DFT results

r2SCAN+rVV10 run on SiCl4 on the hydrogen-terminated diamond (111) surface (one H per top-layer C atom), adsorbed as the whole molecule, 1.14 per square nanometre finished: shortest nonbonded distance from adsorbate Cl to surface H = 2.91 Å, largest change in Si-Cl bond length on adsorption = 0.001 Å